rhombohedral Al2CS in R-3m, temperature: 300
functional: r2SCAN+rVV10
r2SCAN BTE lattice thermal conductivity along c at 300 K: 3.71 W/(m K)

tetragonal ordered Cd0.15Zn0.85O in P-4
functional: Boltzmann equation in r2SCAN
lattice thermal conductivity anisotropy κ_max/κ_min at 300 K (r2SCAN): 1
lattice thermal conductivity along the least conductive direction at 300 K (r2SCAN): 12.58 W/(m K)
mean relative phonon linewidth at 300 K (r2SCAN): 0.9 %
mean κ_lat at T = 300 K obtained by solving the phonon Boltzmann equation with r2SCAN force constants: 12.73 W/(m K)

monoclinic PbSn3O8 in P2/m
functional: r2SCAN+rVV10
ΔEf: -1.71 eV atom⁻¹

hexagonal Cu3Si in P6_3/mmc
functional: r2SCAN meta-GGA
net spin moment: 0.00 Bohr magnetons per atom

orthorhombic HfSnTe3(111) surface in Fddd
functional: r2SCAN meta-GGA
specific surface energy: 0.17 J m-2

rhombohedral ordered Ga0.5Al1.5O3 in R3
functional: r2SCAN meta-GGA
r2SCAN electronic dielectric constant: 3.28

trigonal LiAlP2S6 in P-31c
functional: MPB, on r2SCAN with the gap of HSE06
short-wavelength limit of anomalous group-velocity dispersion in a waveguide: 611 nm

rhombohedral Nb2RhC(10-14) surface in R-3m
functional: DFT (PBEsol)
specific surface energy: 1.98 J m-2

rhombohedral Cu4Cd2Zn in R-3
functional: a learned potential, quasi-harmonic to first order, on a structure that the potential relaxed and DFT didn't
Grüneisen parameter γ at 300 K (MLIP): 2.19
thermal pressure coefficient αK_T at 300 K (MLIP): 6.00 MPa/K
αa(300 K) from a machine-learned interatomic potential: 20.0 ppm/°C
linear thermal expansion coefficient along the b axis at 300 K from a machine-learned potential: 20.0 ppm/°C
thermal expansion coefficient along the c axis at 300 K from a machine-learned potential: 18.7 ppm/°C

monoclinic Y2Te3 in C2/m
functional: rev-vdW-DF2
density ρ: 5.41 g/cc
energy relative to competing phases: 58 meV atom⁻¹
density of states at the Fermi energy: 0.14 per eV per atom

trigonal LiLa3Y3Al3Te2Se12 in P3
functional: r2SCAN+rVV10
shear elastic modulus: 26 GPa
modulus of elasticity: 67 GPa

MgCr2O(PO4)2 in Pnma
functional: r2SCAN+U
V/N: 11.0 Å³/atom

rhombohedral Li2Mg2S3 in R-3m
functional: HSE06+D3
V/N: 15.5 Å³/atom

LiZrIrSn in F-43m
functional: r2SCANh
theoretical min. direct gap: 2.73 eV
density ρ: 10.17 g/cc

rhombohedral Na2Zn9Al8 in R-3m
functional: r2SCAN meta-GGA
hyperbolic bandwidth: 0.00 eV
CIE 1976 a,b chroma: 0.0
lightness in CIE L*a*b* colour space: 92
CIELAB a*: 0.00
b* value: 0.0
minimum ħω_p over polarizations: 4.40 eV

rhombohedral Ag2CdGa12Te20 in R3
functional: r2SCAN+rVV10
theoretical band gap Eg: 1.17 eV

monoclinic Cs2SmReN4 in P2_1/m
functional: r2SCAN meta-GGA
shear elastic modulus: 21 GPa
modulus of elasticity: 55 GPa

rhombohedral TiMoRe2 in R3m
functional: r2SCAN meta-GGA
theoretical band gap Eg: 0.00 eV

Sr4GeSiB4O14 in P-4
functional: r2SCAN meta-GGA
density ρ: 4.38 g/cc
energy relative to competing phases: 39 meV atom⁻¹
cohesive energy: 6.22 eV atom⁻¹

tetragonal ThZr3O8 in P-42m
functional: HSE06 hybrid DFT
theoretical min. direct gap: 5.18 eV

orthorhombic ScIrS3 in Pnma
functional: r2SCAN meta-GGA
bulk modulus: 113 GPa

rhombohedral RbTaO3 in R3m
functional: r2SCAN meta-GGA
theoretical band gap Eg: 2.93 eV

orthorhombic Dy3GaO6 in Cmc2_1
functional: HSE06 hybrid DFT
remark: 4f levels left out
theoretical min. direct gap: 5.47 eV
theoretical energy gap including spin-orbit interaction: 5.32 eV

Rb3AgAu3 in Cmcm
functional: r2SCAN+rVV10
density ρ: 7.34 g/cc
energy relative to competing phases: 65 meV atom⁻¹
cohesive energy: 2.58 eV atom⁻¹
density of states at the Fermi energy: 0.23 per eV per atom

tetragonal MgVO2 in P4mm
functional: r2SCAN+U
maximum magnetic moment on an individual atom: 2.19 μB
volume magnetization μ0M: 0.00 T
min(E_non-FM) − EFM: -282 meV per magnetic atom

rhombohedral AlSi2P in R3m
functional: DFT (PBEsol)
net spin moment: 0.00 Bohr magnetons per atom

tetragonal Sr4TiTa3O12 in P4/mmm
functional: r2SCAN, from the Fermi surface
⟨ωp⟩: 4.15 eV

cubic Li4CuAl4Si3 in P-43m
functional: r2SCAN meta-GGA
net spin moment: 0.00 Bohr magnetons per atom

monoclinic ThRu4As10P2 in C2/m
functional: DFT (PBEsol)
density ρ: 8.09 g/cc
energy relative to competing phases: 18 meV atom⁻¹

cubic Cu2Si in Fm-3m
functional: r2SCAN meta-GGA
shear elastic modulus: 38 GPa
modulus of elasticity: 103 GPa

ilmenite-type CaSnO3
functional: HSE06 hybrid DFT
theoretical min. direct gap: 5.13 eV
density ρ: 5.14 g/cc
energy relative to competing phases: -10 meV atom⁻¹
lab value: CaSnO3 (perovskite type, Pnma): density = 5.572 g/cm³ (X-ray cell volume)

MgAl2GeAs4 in Pmn21
functional: HSE06 hybrid DFT
theoretical min. direct gap: 2.07 eV
theoretical energy gap including spin-orbit interaction: 1.60 eV